Simulation summary

At the r2SCAN+SOC level, a neutral Ti monovacancy (VTi) in HfSi2Ti2 [P4/mbm] (30-atom cell, from the pure elements) (remark: doubtful: it includes the strain energy of another functional's geometry) shows a defect formation energy of 3.75 eV. At the DFT (r2SCAN) level, a neutral Cr-on-Mo antisite in Mo2CrPtN [P4/mmm] (30-atom cell, from the pure elements) (remark: doubtful) shows a defect formation energy of -0.32 eV. According to DFT-PBEsol, a neutral Ni monovacancy (VNi) (next to 4 Co and 8 Ni) in Co3Ni5Pd2 [Cm] (30-atom cell, from the pure elements) has a defect formation energy of 1.76 eV. According to WC, a neutral Hg vacancy (site 1 of 7) in Hg7Se3Te4 [Cm] (42-atom cell, from the pure elements) (remark: doubtful: it includes the strain energy of another functional's geometry) has a defect formation energy of 2.01 eV. At the DFT-PBEsol level, a neutral Al vacancy (next to 10 Al) in LaPdAl11 [P-1] (26-atom cell, from the pure elements) shows a defect formation energy of 0.34 eV. At the DFT (r2SCAN) level, a neutral As monovacancy (VAs) (next to 3 Al and 1 Ga) in AlAs4GaIn2 [R3m] (32-atom cell, from the pure elements) shows a defect formation energy of 4.10 eV. At the MACE-MPA-0 (machine-learned potential) level, a neutral Ti vacancy (site 4 of 4) in Ti4WAl2C3 [R3m] (40-atom cell, from the pure elements) shows a defect formation energy of 4.60 eV. According to DFT (r2SCAN), a neutral N monovacancy (VN) (site 5 of 5) in Ga8N7P [Cm] (32-atom cell, from the pure elements) has a defect formation energy of 3.64 eV. According to BEEF-vdW, a neutral H interstitial (H_i) in TeZr7 [Fm-3m] (32-atom cell, Zr-rich) (remark: doubtful: it includes the strain energy of another functional's geometry) has a defect formation energy of -0.29 eV. According to DFT (r2SCAN), neutral antisite Pt on the Se sublattice (PtSe) (site 2 of 2) in Pt3SSe4Te [P3] (27-atom cell, from the pure elements) (remark: doubtful: it includes the strain energy of another functional's geometry) has a defect formation energy of 0.75 eV. At the DFT (r2SCAN) level, a neutral In vacancy (site 2 of 3) in In5AlP6 [C2] (36-atom cell, from the pure elements) shows a defect formation energy of 5.00 eV. According to HSE06+D3(BJ), neutral interstitial S (S_i) in NbS2Se2Sn [P-3m1] (24-atom cell, from the pure elements) (remark: doubtful: it includes the strain energy of another functional's geometry) has a defect formation energy of 0.57 eV. At the hybrid DFT (HSE06) level, a neutral H interstitial (H_i) in Hg3S4Se2Zn3 [Pmm2] (24-atom cell, from the pure elements) (remark: doubtful: it includes the strain energy of another functional's geometry) shows a defect formation energy of 1.75 eV. At the DFT (r2SCAN) level, a neutral P vacancy in Ta2BP [P63/mmc] (32-atom cell, from the pure elements) shows a defect formation energy of 3.75 eV. According to hybrid DFT (HSE06), neutral antisite Y on the Ge sublattice (YGe) (site 1 of 2) in Ge5TeY8 [I-4] (28-atom cell, from the pure elements) (remark: doubtful: it includes the strain energy of another functional's geometry) has a defect formation energy of 4.91 eV. According to DFT (r2SCAN), neutral antisite Na on the Sr sublattice (NaSr) in NaO9Sr2Ta3 [P-3m1] (30-atom cell, from the pure elements) has a defect formation energy of 1.21 eV. At the BLYP level, a neutral Cd vacancy in CdHg3S2Te2 [R3m] (32-atom cell, from the pure elements) (remark: doubtful: it includes the strain energy of another functional's geometry) shows a defect formation energy of 0.83 eV. According to r2SCAN+D3(BJ), neutral interstitial Al (Al_i) in Al2N8Sn3Zn3 [P-4] (32-atom cell, from the pure elements) has a defect formation energy of 3.43 eV. According to hybrid DFT (HSE06), a neutral H interstitial (H_i) in BaO8P2Sc [P-3m1] (36-atom cell, from the pure elements) (remark: doubtful: it includes the strain energy of another functional's geometry) has a defect formation energy of -3.60 eV. At the r2SCAN+SOC level, neutral antisite N on the Ge sublattice (NGe) in GeN2Zr3 [P6_3/mmc] (36-atom cell, from the pure elements) (remark: doubtful: it includes the strain energy of another functional's geometry) shows a defect formation energy of 0.98 eV. At the DFT-PBEsol level, neutral antisite Al on the Mo sublattice (AlMo) in AlMo2 [P-3m1] (27-atom cell, Al-rich) shows a defect formation energy of -0.19 eV. At the DFT (r2SCAN) level, a neutral K monovacancy (VK) in Fe2KLaO6 [P4/mmm] (40-atom cell, from the pure elements) shows a defect formation energy of 4.25 eV. At the DFT (r2SCAN) level, a neutral Si interstitial in Sr2MgPd4Si3 [P-4m2] (40-atom cell, from the pure elements) shows a defect formation energy of 1.34 eV. At the hybrid DFT (HSE06) level, a neutral B interstitial in MgZr3N [Pmmm] (30-atom cell, from the pure elements) (remark: doubtful: it includes the strain energy of another functional's geometry) shows a defect formation energy of -0.61 eV. According to DFT (r2SCAN), neutral interstitial Te (Te_i) in HfPd2PtTe8 [P3m1] (36-atom cell, from the pure elements) has a defect formation energy of 1.04 eV. At the DFT (r2SCAN) level, neutral antisite Mg on the Ga sublattice (MgGa) (site 2 of 2) in GaMg2 [P31m] (54-atom cell, Ga-rich) (remark: doubtful: the cells may differ in a second way, such as a distortion that only some of them made, so their differences needn't come from the stated change) shows a defect formation energy of 0.93 eV. At the rev-vdW-DF2 level, a neutral Al monovacancy (VAl) (site 1 of 3) in Al8PdTi2 [P4/mmm] (44-atom cell, from the pure elements) (remark: doubtful: it includes the strain energy of another functional's geometry) shows a defect formation energy of 1.22 eV. At the DFT-PBEsol level, a neutral Nb monovacancy (VNb) in Nb3Pd [Pm-3n] (32-atom cell, Nb-rich) shows a defect formation energy of 2.53 eV. At the SOGGA level, a neutral Fe monovacancy (VFe) in BrFeO [P2/c] (24-atom cell, from the pure elements) (remark: doubtful: it includes the strain energy of another functional's geometry) shows a defect formation energy of 2.72 eV. According to DFT (r2SCAN), a neutral Mg monovacancy (VMg) in CdMg2Se5Zn2 [I-4m2] (30-atom cell, from the pure elements) has a defect formation energy of 5.49 eV. According to PET-OMat-S (machine-learned potential), a neutral Cu monovacancy (VCu) in Cd2CuGaS4 [Cm] (32-atom cell, from the pure elements) has a defect formation energy of 0.80 eV. At the DFT-PBEsol level, a neutral Ca monovacancy (VCa) in AlAuCaSr [Amm2] (24-atom cell, from the pure elements) shows a defect formation energy of 1.91 eV.